DFT results

* InGaZnO4 in the amorphous state, O atom (bonded to 1 Ga and 2 Zn; 3.95 Å from the defect) at an O vacancy holding one H (charge -1; as H on metal; the missing O was bonded to 1 In, 1 Ga and 2 Zn; nearest metals Zn at 1.9 Å, Zn at 2.1 Å, In at 2.7 Å, Ga at 2.7 Å and Zn at 3.1 Å): r2SCAN (remark: such values missed their lab check; a learned potential made the glass; metals trap two of the electrons, and in HSE06 such forms are almost never as stable as charge +1) ¹⁷O quadrupolar coupling constant C_Q 5.85 MHz, asymmetry parameter of the nuclear quadrupole interaction 0.64
* a-In–Ga–Zn–O with cation ratio In:Ga:Zn = 3:1:1, O atom (bonded to 2 In and 1 Zn at 1.94 to 2.18 Å), quenched sample no. 2, free of defects: r²SCAN with semicore states (remark: such values missed their lab check; a learned potential made the glass) ¹⁷O quadrupolar coupling constant C_Q 4.71 MHz
* a-In–Ga–Zn–O with cation ratio In:Ga:Zn = 1:1:2, O atom (bonded to 2 In and 1 Ga; 3.78 Å from the defect) at interstitial H (charge -1; as H on metal; nearest metals In at 1.8 Å, In at 1.9 Å, Zn at 2.2 Å, Zn at 2.9 Å and Zn at 3.2 Å): r2SCAN (remark: such values missed their lab check; a learned potential made the glass; usually not the lowest form at this charge; includes a lasting rearrangement of the glass) ¹⁷O quadrupolar coupling constant C_Q 4.00 MHz, asymmetry parameter of the nuclear quadrupole interaction 0.17
* a-In–Ga–Zn–O with cation ratio In:Ga:Zn = 3:1:2, O atom (bonded to 2 In, 1 Ga and 1 Zn; to 1 In, 1 Ga and 1 Zn without the defect; 3.01 Å from the defect) at an O vacancy holding two H (charge 0; as two H on metals; the missing O was bonded to 1 In, 1 Ga and 2 Zn; nearest metals Zn at 1.9 Å, Ga at 1.9 Å, Zn at 2.2 Å, In at 2.8 Å and Ga at 3.4 Å): r2SCAN (remark: such values missed their lab check; a learned potential made the glass) ¹⁷O quadrupolar coupling constant C_Q 4.50 MHz, asymmetry parameter of the nuclear quadrupole interaction 0.44